Computed values

Compound  Space group  Functional  ΔH_mix from the P3121 end members Se and Te [meV atom⁻¹]
monoclinic Te2Se  C2  PET-OMat-S+D3(BJ) (machine-learned potential)  -32.17